Q: What does RPBE give for HO<sub>2</sub> on unpassivated, bare Cu(111) (adsorbed as the whole molecule, 1.14 per square nanometre) (remark: at best metastable, as a reacted form is lower in r2SCAN+rVV10)?
A: The d<sub>min</sub>(O_ads-Cu_surf) is 2.03 Å.